When triclinic Cs2AgSbF11 [P1, triclinic] is calculated with r2SCAN, the atomic volume is 18.3 Å³ per atom.

When Ta2Zn3Al [R-3m] is calculated with r2SCAN, the atomic volume is 14.7 Å³ per atom.